DFT results

Formula; Symmetry; Case; Theory; Remark; Result
α-quartz germanium dioxide; #152; interstitial H adjacent to Y on the Ge site, +1 charge state, S = 1/2, symmetry close to C1; r2SCAN on HSE06 geometries; a lower, rearranged state exists; "total germanium spin population -0.01 electrons; total hydrogen spin population 0.00 electrons; total oxygen spin population 1.01 electrons; total yttrium spin population 0.00 electrons"
Ge (germanium); -; substitutional W, at the measured lattice, charge -1, spin 1/2, about D2d symmetry; DFT-HSE06; -; "total germanium spin population 0.12 electrons; total tungsten spin population 0.88 electrons"
monoclinic zirconia; #14; O-site vacancy adjacent to Ge on the Zr site, +1 charge state, spin-1/2, at the O site with 3 Zr neighbors at an average distance of 2.09 Å, near-C1 symmetry; r2SCAN on HSE06 geometries; this charge is never the stable one; "total germanium spin population 0.46 electrons; total oxygen spin population 0.49 electrons; total zirconium spin population 0.05 electrons"
zinc blende Si0.5Ge0.5; -; Y on the Si site, ordered alloy, charge state 0, S = 1/2, approximately Cs symmetry; DFT-HSE06; sensitive to the k-mesh; "total germanium spin population 0.67 electrons; total silicon spin population 0.24 electrons; total yttrium spin population 0.08 electrons"